crystal, symmetry, case, method, remark, result, experiment
orthorhombic antimony trisulfide, -, uniaxial [001] strain of +1.5%, HSE06+D3(BJ), -, theoretical minimum direct band gap 1.994 eV, "unstrained Sb2S3 (Pnma): smallest direct gap 1.72 eV (single crystal, optical absorption)"
PtAu8, "I4/mmm, No. 139", -, HSE06, -, theoretical energy gap 0.00 eV, -
Ir2PtNi, "I-4m2, No. 119", -, r2SCAN, -, average Fermi velocity 3.512 10⁵ m/s, -
GaAl4As4Sb, Imm2, -, PBEsol, -, lowest ω_opt(Γ) (< 0 if imaginary) 50.99 1/cm, -
Nb2W3Mo4, "P-3m1, No. 164", -, MACE-MPA-0 (machine-learned potential), -, "elastic modulus C44 157.0 GPa; νH 0.328; speed of sound (longitudinal, polycrystalline) 6.235 km/s; transverse acoustic velocity vT in polycrystalline form 3.155 km/s; Debye temperature from elastic constants 415.0 K", -
1T-hafnium diselenide, "P-3m1, No. 164", uniaxial [1-100] strain of +3%, rev-vdW-DF2, -, theoretical energy gap 0.35 eV, unstrained HfSe2 (P-3m1): band gap 1.1 eV
C2N2O6S2, "C2/c, No. 15", -, optB88-vdW, doubtful, orientationally averaged effective hole mass (harmonic average) 6.447 m0, -
TlGaSTe, "P3m1, No. 156", ε_biax = +1% in the (0001) plane, vdW-DF3-opt1, -, electronic DOS in a window of about ±0.2 eV centered on the Fermi energy 0.135 states/eV per atom; E_strained − E_unstrained 0.857 meV per atom; avg. in-plane stress (+ = tension) 0.599 GPa, -
Mn2CoPt, "P4/mmm, No. 123", -, PBEsol, -, V/N 13.0 Å3/atom, -
C12H10As2Te2, "P1, No. 1", -, MN15, -, theoretical minimum direct band gap 3.237 eV, -
Np2Rh2Sn, "P4/mbm, No. 127", uniaxial [001] strain of +3%, HSE06, -, theoretical energy gap 0.00 eV, -
MgPdGa, "I4mm, No. 107", -, WC, without LO-TO splitting, highest-frequency Γ mode without LO–TO splitting 296 1/cm, -
Bi2FeAlO6, "P4/mmm, No. 123", -, WC, doubtful: it includes the strain energy of another functional's geometry, formation enthalpy -1.54 eV atom⁻¹, -
CaEuFe4Si4, "Cmmm, No. 65", ε_biax = -2% in the (010) plane, MACE-MPA-0 (machine-learned potential), -, V/N 15.3 Å3/atom, -
Fe2AgAl3, "P4/mmm, No. 123", -, PBEsol+SOC, -, net spin moment 0.13 Bohr magnetons per atom, -
Li2TaO3, "C2/c, No. 15", -, RPA@r²SCAN, -, ΔE relative to the C2/m configuration 57.64 meV per atom, -
Ru4NiCu3Al8, "Amm2, No. 38", -, PET-OMat-S (machine-learned potential), -, V/N 13.3 Å3/atom, -
In4Al3PAs6, "R3m, No. 160", -, r2SCAN, -, formation enthalpy -0.47 eV atom⁻¹, -
C10H8N2S2, "P21/c, No. 14", under 4 GPa, rVV10, -, orientationally averaged effective hole mass (harmonic average) 1.157 m0, -
Ag2CdSiS3Te, Pc, -, PBEsol, -, V/N 23.9 Å3/atom, -
CdSn4Se5, "I4/m, No. 87", -, HSE06, -, theoretical energy gap 0.34 eV, -
hafnium silicate (HfSiO4), "I41/amd, No. 141", ε_biax = +1% in the (001) plane, HSE06+BSE, "doubtful: the k-points may have missed a band edge, or a crossing of bands", lowest direct exciton binding energy 1.075 eV, -
GaNF, "C2/m, No. 12", -, r²SCAN0, -, theoretical minimum direct band gap 5.062 eV, -
Cs3LiPd2H4, "Amm2, No. 38", -, PBEsol, -, crystal density 4.480 g/cm3; mean nearest-neighbour distance 2.165 Å; a 5.771 Å; unit-cell edge length b 5.744 Å; lattice constant c 13.92 Å; average distance from the Li site to its 5 nearest neighbors 2.988 Å, -
Ga4N3P, R3m, at 6 GPa, GFN1-xTB (tight binding), -, V/N 14.5 Å3/atom, -
Li2CeN2, P-3m1, -, PET-OMat-S (machine-learned potential), -, V/N 12.2 Å3/atom, -
L12 TiCo3, -, uniaxial [111] strain of -1.5%, PBEsol, doubtful, net spin moment 0.13 Bohr magnetons per atom, -
GaAl4P2As3, "R3m, No. 160", -, TPSS, -, orientationally averaged effective hole mass (harmonic average) 0.251 m0, -
manganese(II) nitride (Mn3N2), "I4/mmm, No. 139", ε_biax = +2% in the (001) plane, PBEsol, not the ground state, E_strained − E_unstrained 9.323 meV per atom; avg. in-plane stress (+ = tension) 7.918 GPa, -
Mn2GeSe4, "I-42m, No. 121", -, HSE12s, -, theoretical energy gap 2.09 eV, -
MgV2O5, Cmcm, +1.2% uniaxial strain along [001], r2SCAN, doubtful, orientationally averaged effective hole mass (harmonic average) 5.327 m0, -
Fe2Pd3, Cmcm, spins parallel, HSE06, -, electronic DOS in a window of about ±0.4 eV centered on the Fermi energy 0.411 states/eV per atom; spin polarisation of the electronic states near the Fermi level -43.75 %; maximum atom-resolved spin moment 3.486 μ_B, -